First-principles data

HSE06 on r2SCAN geometries predicts that a Ga atom (bonded to 4 O; 3.69 Å from the defect) at interstitial H (charge -1; as H on metal; nearest metals Ga at 1.6 Å, Zn at 1.7 Å, In at 3.3 Å, Ga at 3.4 Å and In at 3.4 Å) in low-density a-InGaZnO4 model with ρ = 5.24 g·cm⁻³ (remark: such values missed their lab check; a learned potential made the glass; usually not the lowest form at this charge) has a quadrupole interaction constant C_Q of the ⁷¹Ga nucleus of -16.3 MHz.

LAK on r2SCAN geometries predicts that a Ga atom (bonded to 5 O; to 4 O without the defect; 2.99 Å from the defect) at interstitial H (charge -1; as a hydroxyl; nearest metals Ga at 2.3 Å, Zn at 2.3 Å, In at 2.6 Å, Ga at 2.8 Å and Ga at 3.0 Å) in a-In–Ga–Zn–O with cation ratio In:Ga:Zn = 1:2:1 (remark: such values missed their lab check; a learned potential made the glass; it may ionize in a larger cell; metals trap two of the electrons, and in HSE06 such forms are almost never as stable as charge +1; the sign means little, as η is near 1) has a quadrupole interaction constant C_Q of the ⁷¹Ga nucleus of -10.4 MHz.

DFT-r2SCAN predicts that a Ga atom (bonded to 4 O at 1.80 to 1.89 Å) (the lower in coupling of 2 such) in amorphous Ga-Zn mixed oxide with a molar Ga-to-Zn ratio of 2:1 (defect-free, quenched sample 2) (remark: such values missed their lab check; a learned potential made the glass) has a quadrupole interaction constant C_Q of the ⁷¹Ga nucleus of -23.3 MHz and a quadrupole asymmetry parameter η of 0.60.

r2SCAN with semicore states predicts that a Ga atom (bonded to 4 O at 1.83 to 1.88 Å) in a-In–Ga–Zn–O with cation ratio In:Ga:Zn = 4:1:1 (defect-free, quenched sample 2) (remark: such values missed their lab check; a learned potential made the glass) has a quadrupole interaction constant C_Q of the ⁷¹Ga nucleus of 12.3 MHz.

HSE06 on r2SCAN geometries predicts that a Ga atom (bonded to 4 O at 1.80 to 1.89 Å) in a-In–Ga–Zn–O with cation ratio In:Ga:Zn = 2:3:1 (defect-free, quenched sample 2) (remark: such values missed their lab check; a learned potential made the glass) has a quadrupole interaction constant C_Q of the ⁷¹Ga nucleus of -16.0 MHz.

LAK on r2SCAN geometries gives a Ga atom (bonded to 4 O; 3.62 Å from the defect) at an O vacancy (charge +2; the missing O was bonded to 2 In and 1 Ga; nearest metals Ga at 2.0 Å, Ga at 2.4 Å, In at 2.4 Å, In at 3.0 Å and Ga at 3.0 Å) in a-In–Ga–Zn–O with cation ratio In:Ga:Zn = 1:3:2 (remark: such values missed their lab check; a learned potential made the glass; includes a lasting rearrangement of the glass) a quadrupole interaction constant C_Q of the ⁷¹Ga nucleus of -12.9 MHz.

HSE06 on r2SCAN geometries predicts that a Ga atom (neighbours O at 1.87, 1.89 and 1.90 Å; H at 1.53 Å; nearest metal Ga at 3.04 Å; 1.53 Å from the defect) at interstitial H (charge -1; as H on metal; nearest metals Ga at 1.5 Å, Ga at 3.0 Å, Ga at 3.1 Å, Ga at 3.1 Å and Ga at 3.2 Å) in a-Ga2O3 (remark: such values missed their lab check; a learned potential made the glass; usually not the lowest form at this charge) has a quadrupole interaction constant C_Q of the ⁷¹Ga nucleus of -33.8 MHz and a quadrupole asymmetry parameter η of 0.09.

HSE06 on r2SCAN geometries gives a Ga atom (bonded to 4 O; 2.60 Å from the defect) at interstitial H (charge -1; as H on metal; nearest metals Zn at 1.7 Å, In at 2.1 Å, Zn at 2.3 Å, Ga at 2.6 Å and In at 3.2 Å) in a-In–Ga–Zn–O with cation ratio In:Ga:Zn = 1:1:2 (remark: such values missed their lab check; a learned potential made the glass; usually not the lowest form at this charge) a quadrupole interaction constant C_Q of the ⁷¹Ga nucleus of -13.0 MHz.

HSE06 on r2SCAN geometries gives a Ga atom (bonded to 5 O; 3.01 Å from the defect) at an O vacancy holding one H (charge -1; as H on metal; the missing O was bonded to 1 In and 3 Ga; nearest metals Ga at 1.5 Å, Ga at 2.1 Å, Ga at 2.1 Å, In at 2.3 Å and In at 3.5 Å) in amorphous In-Ga mixed oxide with a molar In-to-Ga ratio of 1:5 (remark: such values missed their lab check; a learned potential made the glass; metals trap two of the electrons, and in HSE06 such forms are almost never as stable as charge +1) a quadrupole interaction constant C_Q of the ⁷¹Ga nucleus of 12.0 MHz.

LAK on r2SCAN geometries predicts that a Ga atom (bonded to 5 O at 1.82 to 2.32 Å) in amorphous Ga-Zn mixed oxide with a molar Ga-to-Zn ratio of 1:1 (defect-free, quenched sample 1) (remark: such values missed their lab check; a learned potential made the glass) has a quadrupole interaction constant C_Q of the ⁷¹Ga nucleus of -26.1 MHz.